DFT results

With HISS, we obtain for the (010) facet of Ti3C2O (space group No. 12) (13.6-Å-thick slab) (remark: doubtful: it includes the strain energy of another functional's geometry) a surface energy of 2.71 J/m².

Calculations on the (110) facet of AlZr3N (space group No. 63) (12.8-Å-thick slab) with hybrid DFT (HSE06) (remark: doubtful: it includes the strain energy of another functional's geometry) yield a surface energy of 2.22 J/m².